Crystal  Space group  System  Functional  Remark  Surface energy [J/m^2]
Cs4Cd2GeSiTe8(201) surface  Pca2_1  -  r²SCAN+rVV10  perhaps lowered by a distortion  0.34
LiMg2Sc2AsS4  C2/m  (31-2) surface  r²SCAN+rVV10  -  0.63
Sr2CeO4(111) surface  Pbam  -  r2SCAN  -  0.90
LiMg2Ag(111) surface  Fm-3m  -  r2SCAN  -  0.91